Computed values

* aqueous cleavage of the Si-O bond of Si(CH2Cl)(OH)2-OSiH3 (a cluster model of a low-k film or a silane's monolayer) by water, 3 further explicit waters, in pure water, associative path: B3LYP-D4/C-PCM (remark: this method missed its lab check) ΔG at 25 °C from the lower to the upper of the two points defining the ωB97M-V barrier 96.9 kJ/mol
* yttrium-doped wurtzite GaN (50% of cation sites), stress-free, one quasi-random Ga24Y24N48 cell: PBEsol (remark: the same calculation in r2SCAN+rVV10 missed its lab check) electronic dielectric constant in the basal plane 6.67, εzz^∞ (z ∥ c) 6.82
* a-InGaZnO4 (cooling rate 270 K/ps), Ga atom (bonded to 5 O; 3.49 Å from the defect) at interstitial H (charge -1; as H on metal; nearest metals Ga at 1.6 Å, Zn at 3.0 Å, In at 3.0 Å, Zn at 3.1 Å and Ga at 3.2 Å): r2SCAN (remark: not checked against measurements; a learned potential made the glass; usually not the lowest form at this charge; includes a lasting rearrangement of the glass; without the cell's charged background, about 0.2 eV higher per unit of positive charge; with the core hole its sign may differ) Ga 1s binding energy shift without final-state effects, relative to the Ga average in the defect-free film -0.17 eV, Ga 1s binding energy shift without final-state effects, relative to the same atom in the absence of the defect 0.00 eV
* W(110) with 5.3×10¹⁴ cm⁻² Cl adsorbed on the terrace, etch step *WCl3 + *Cl → WCl4(g) (the W is an adatom, and takes Cl from the terrace), 1.13 nm² cell: RPBE//r²SCAN+rVV10 (remark: not checked against measurements; a structure isn't fully relaxed; the open-shell product is less sure) ΔE_des of the volatile product from its most stable adsorbed configuration located 2.77 eV
* amorphous indium gallium oxide with an atomic In:Ga ratio of 2:1, O atom (bonded to 2 In and 1 Ga; 2.27 Å from the defect) at an O vacancy (charge +2; the missing O was bonded to 2 In and 1 Ga; nearest metals Ga at 1.8 Å, In at 2.5 Å, In at 2.6 Å, In at 2.9 Å and In at 3.4 Å): r2SCAN (remark: not checked against measurements; a learned potential made the glass; includes a lasting rearrangement of the glass; without the cell's charged background, about 0.2 eV higher per unit of positive charge; with the core hole its sign may differ) O 1s binding energy shift without final-state effects, relative to the O average in the defect-free film 0.12 eV, O 1s binding energy shift without final-state effects, relative to the same atom in the absence of the defect 0.32 eV
* bixbyite In2O3, O-site Se (SeO), neutral: HSE06 on-site spring constant k_min of selenium in the most compliant direction 9.0 eV/Å², on-site force constant of Se along the intermediate principal axis 11.7 eV/Å², largest eigenvalue of the on-site force-constant matrix of Se 25.0 eV/Å²
* adsorbed MoF2 on Mo(110) with preadsorbed I at 6.2 atoms/nm², 1.12 nm² cell: RPBE//rev-vdW-DF2 (remark: the same calculation in rev-vdW-DF2 missed its lab check on clean surfaces) formation energy with Mo(s), HF(g) and H2(g) as reference states 0.06 eV, E_ads − E_ads(clean surface), positive if weaker 1.48 eV
* gaseous ZrCp2Cl, name: chlorobis(cyclopentadienyl)zirconium: B2GP-PLYP-D3(BJ)//ωB97X-D3(BJ) (remark: not checked against measurements; a ground state's spin is unsure) EA (adiabatic) 0.55 eV, vertical electron detachment energy of the anion 0.65 eV
* V_N defect in the vicinity of the interface between hBN and the MoS2 monolayer, 1.8 Å into the h-BN from interface 1, total charge +2, reaction: H in the N vacancy → the vacancy + H on a nearby anion: HSE06+D3(BJ) + transition-state theory with a kT/h prefactor (remark: one path at one site in one model; more than one step, with one saddle converged; not checked against measurements) base-10 logarithm of the zero-point-corrected forward rate in s⁻¹ at 125 °C -3.6, base-10 logarithm of the zero-point-corrected forward rate in s⁻¹ at 400 °C 3.4, log10 of the ZPE-corrected reverse rate constant in s⁻¹ at 125 °C 5.9, log10 of the ZPE-corrected reverse rate constant in s⁻¹ at 400 °C 9.0
* CoSi2 [Fm-3m], free-standing 1.13 nm thick (110) film, 6 atomic layers, with 5 F atoms/nm² adsorbed in an ordered layer on the top face: RPBE on rescaled r²SCAN geometries (remark: this method missed its lab check on elements' work functions) mean work function φ (upper and lower surfaces) 5.08 eV
* activated complex in the gas-phase reaction between CH3CH2SH and SiH(OSiH3)3 yielding H2 and Si(OSiH3)3(SCH2CH3), singlet path; second reactant: a molecular model of a hydride; surface modeled: silica: ωB97X-D3(BJ) abs(ν_imag) 1298 1/cm, H–Si bond length (additional bond between the reactants) 1.92 Å, MBO of the extra H–Si bond between the two reactants 0.14, sum of Hirshfeld charges on the atoms of the first reactant 0.19 e
* RhSi [#62], hop of a host Si atom into an adjacent Si vacancy, 3.62 Å jump with fractional vector 0.13, -0.5, -0.5: PBEsol (remark: not checked against measurements) activation barrier for the jump 1.74 eV
* gaseous NbMe, name: methylniobium: PBE0-D3(BJ)//ωB97X-D3(BJ) (remark: not checked against measurements; a ground state's spin is unsure) EA (adiabatic) 0.49 eV, vertical electron detachment energy of the anion 0.49 eV
* gaseous GaMe3(CO), name: carbonyltrimethylgallium: ωB97X-D3(BJ) Hirshfeld charge on Ga 0.42 e, Hirshfeld charge per methyl ligand -0.19 e, Hirshfeld partial charge on the carbonyl (CO) ligand 0.16 e
* reaction Ti(N(CH3)2)3Cp(g) + 8 Al(CH3)2Cl(g) + 9/2 H2(g) → Al3Ti(s) + AlCp(g) + 4 Al(CH3)Cl2(g) + 3 CH3NCH2(g) + 12 CH4(g): RPBE//rev-vdW-DF2 (remark: this method missed its lab check, putting depositions too far uphill) electronic energy of reaction -3.90 eV, Gibbs free energy of reaction at 200 °C and 1 bar partial pressure of each gas -6.50 eV, Gibbs free energy of reaction at 300 °C and 1 bar partial pressure of each gas -7.12 eV, Gibbs free energy of reaction at 400 °C and 1 bar partial pressure of each gas -7.71 eV
* dissociative ionization of gaseous Mo(C2H4)(CO)3 by electron impact to give Mo(C2H4)(CO)2 + CO⁺ + 2 e⁻: ωB97M-V//ωB97X-D3(BJ) (remark: not checked against measurements) thermochemical onset at 0 K 15.96 eV